Calculated properties

## F_1 on clean MgO(100)
r2SCAN+rVV10 results
nearest-neighbor Mg distance at the saddle point of the minimum-barrier hop: 1.99 Å
perpendicular height at the transition state for the most favourable hop, referenced to the clean surface's highest atom: 1.63 Å
Bader charge at the transition state for the most favourable hop: -0.69 e
magnitude of the adatom's Hirshfeld spin moment at the transition state of the lowest-barrier hop: 0.29 Bohr magnetons